DFT results

Rb2LiBi [P63/mmc] by HSE06+D3 -> theoretical least direct gap 0.71 eV, density 4.45 g/cm³
hole polaron in corundum In$_2$O$_3$ strained by −1% and −1% by our DFT code (PBEsol+U) -> self-trapping energy 0.738 eV, hopping barrier 0.420 eV, optical depth 2.05 eV
Li3Mg2SbTe2 [P3m1] by r2SCAN meta-GGA -> net magnetic moment 0.00 μB per atom
GaN: GaN with 1 F, 1 N and 1 Si added, and 1 Ga removed, structure dc94a6 by our DFT code (PBEsol) -> energy from the start -1.22 eV
tetragonal Ni$_2$Rh$_2$Pt [#139] by r2SCAN meta-GGA -> volume 12.9 Å³ per atom
tetragonal Pt$_2$HgIn(103) surface [#139] by DFT (PBE) -> work function 4.54 eV
CsRh2Se2 [I4/mmm] by DFT (PBE) -> formation energy -0.48 eV per atom
Ca-doped Cu Σ5(310) grain boundary by VASP (PBEsol) -> work of separation 2.46 J/m², segregation energy -1.92 eV per solute, segregation energy of the least bound solute -1.92 eV, boundary expansion 1.39 Å
orthorhombic NaGaF$_4$ [#63], ion: Na, by: vacancy by the learned potential PET-MAD (on structures that it relaxed and DFT didn't) -> migration barrier for Na by vacancies, by a learned potential 0.51 eV
C: diamond with 1 Si added and 2 C removed, structure d29ce4 by our DFT code (PBEsol) -> energy from the start -4.39 eV
Os/Co/Rh(111), 80 °C, 10000 Pa by RPBE (remark: counted from water less hydrogen) -> energy of adsorbed O -0.14 eV
hexagonal InGaO$_3$ [#194] by r2SCAN meta-GGA -> formation energy -1.97 eV per atom